Computed values

compound	symmetry	system	theory	density of states within about 0.4 eV of the Fermi level [states/eV per atom]
RuCoCu2Al6	P3m1	neutral Cu vacancy (next to 8 Al and 3 Co), 30-atom cell	OFR2	0.387
Pt5Se9Te	P3m1	neutral selenium monovacancy (VSe) (site 7 of 9), 45-atom cell	OFR2	0.287